Computed values

When ZrRhIrZn [F-43m, #216] is calculated with r2SCAN, the permittivity at 633 nm (ε1) is -2.3 and the permittivity at 633 nm (ε2) is 15.
When Zr2AlSb3 [P-4m2] is calculated with r2SCAN, the electrons per atom (filled shells, Zr 4d) is 3.2, the band centre from the Fermi level (filled shells, Zr 4d) is -1.97 eV, the electrons per atom (filled shells, Al 3p) is 2.2, the electrons per atom (filled shells, Sb 5s) is 1.5, the band centre from the Fermi level (filled shells, Sb 5s) is -9.44 eV and the electrons per atom (filled shells, Sb 5p) is 3.5.
We ran r2SCAN on Sr2ZnRhO6 [P21/c, #14] and found that its mean electron mass is 1.90 m_e.
We ran r2SCAN on V2Ru3Pd3 [Pmmm, #47] and found that its mean Bader basin volume (V) is 9.4 Å³, its mean Bader basin volume (Ru) is 15.3 Å³ and its mean Bader basin volume (Pd) is 15.1 Å³.
When Fr2NaGdI6 [Fm-3m, #225] is calculated with r²SCAN+rVV10, the volume is 45.2 Å³/atom.
We ran r2SCAN on Ti6CP2 [P-62m, #189] and found that its colour CIELAB (L*) is 81, its colour CIELAB (a*) is 0.00, its colour CIELAB (b*) is 16 and its colour CIELAB (C*) is 16.
When CeNiC2 [Amm2, #38] is calculated with r2SCAN, the states at the Fermi level is 0.45 per eV per atom.
When La5Sc4Au4 [I4/m] is calculated with r2SCAN, the states at Fermi level with spin-orbit coupling is 0.90 per eV per atom.
When K2ReCl5F [I4mm, #107] is calculated with r²SCAN+rVV10, the Neel temperature is 14 K, the mean field temperature is 35 K, the Curie Weiss temperature is -74 K, the magnon bandwidth is 9.4 meV and the fastest magnon speed is 6.9 km/s.
When Y4Rh3In [P4/mmm] is calculated with r2SCAN, the permittivity at 633 nm (ε1) is -1.5 and the permittivity at 633 nm (ε2) is 8.2.
We ran r²SCAN+rVV10 on C15H12BF4N3O [P-1, #2] and found that its electrons per atom (filled shells, C 2p) is 2.7, its band centre from the valence band top (filled shells, C 2p) is -4.94 eV, its electrons per atom (filled shells, H 1s) is 0.6, its band centre from the valence band top (filled shells, H 1s) is -6.12 eV, its electrons per atom (filled shells, B 2p) is 0.8 and its band centre from the valence band top (filled shells, B 2p) is -6.49 eV.
We ran r2SCAN on Pd3InSn2 [P21/m, #11] and found that its electrons per atom (filled shells, Pd 4d) is 9.3, its band centre from the Fermi level (filled shells, Pd 4d) is -3.48 eV, its electrons per atom (filled shells, In 5s) is 1.2, its band centre from the Fermi level (filled shells, In 5s) is -5.48 eV, its electrons per atom (filled shells, In 5p) is 1.9 and its band centre from the Fermi level (filled shells, In 5p) is -3.26 eV.
When La2Fe2Ge2C [C2/m, #12] is calculated with r2SCAN, the log moment slope with log volume is 0.99 and the hydrostatic bulk modulus is 77.7 GPa.
When RbSrPdF6 [Imma, #74] is calculated with r2SCAN, the mean spins with what they induce (Pd) is 1 μB.
We ran r2SCAN on NbAuGaAl [Pmmm, #47] and found that its field gradient Vzz (Nb) is 1.60 ×10²¹ V/m², its field gradient's asymmetry (Nb) is 0.47, its quadrupole coupling size (Nb) is 12.4 MHz, its highest NQR line (Nb) is 2.03 MHz, its field gradient Vzz (Ga) is 9.61 ×10²¹ V/m² and its field gradient's asymmetry (Ga) is 0.11.
We ran r2SCAN on Hf5Co2Pt [I4/mcm, #140] and found that its mean Bader basin volume (Hf) is 15.5 Å³, its mean Bader basin volume (Co) is 18.8 Å³ and its mean Bader basin volume (Pt) is 29.1 Å³.
When YbNb(BO3)2 [R-3, #148] is calculated with r2SCAN, the calculated band gap with spin-orbit coupling is 0.00 eV.
When Rb2PbCeS4 [P2/m] is calculated with r²SCAN+rVV10, the mean Bader basin volume (Rb) is 28.2 Å³, the mean Bader basin volume (Pb) is 25.0 Å³, the mean Bader basin volume (Ce) is 19.1 Å³ and the mean Bader basin volume (S) is 33.0 Å³.
When Sc3Ir2Cu [Cmmm, #65] is calculated with r2SCAN, the calculated band gap with spin-orbit coupling is 0.00 eV.
When 6H-RbMgCl3 [P63/mmc] is calculated with r²SCAN+rVV10, the electron density of states mass is 0.44 m_e, the effective density of conduction states at 300 K is 7.4e+18 per cm³, the distance to the next conduction band is 0.09 eV, the hole mass is 2.3 m_e, the hole density of states mass is 2.0 m_e and the effective density of valence states at 300 K is 7.1e+19 per cm³.
We ran r2SCAN on Cu6Zn8Al [R-3, #148] and found that its plasma frequency is 7.02 eV, its rms Fermi velocity is 9.04 ×10⁵ m/s, its resistivity times mean free path is 9.86 ×10⁻¹⁶ Ω m², its lowest plasma frequency is 6.76 eV, its highest plasma frequency is 7.15 eV and its resistivity times mean free path along best axis is 9.74 ×10⁻¹⁶ Ω m².
We ran r2SCAN on Ag5Al4 [P-1, #2] and found that its elastic constant (C11) is 155 GPa, its elastic constant (C12) is 76.0 GPa, its elastic constant (C13) is 74.5 GPa, its elastic constant (C22) is 160 GPa, its elastic constant (C23) is 75.3 GPa and its elastic constant (C33) is 196 GPa.
We ran r2SCAN on Ca3Pd2Al2 [Pbcm, #57] and found that its states at the Fermi level is 0.46 per eV per atom.
When SrIr4Si2 [P42/mnm, #136] is calculated with r2SCAN, the mean interband ε2 from 800 to 2500 nm is 25.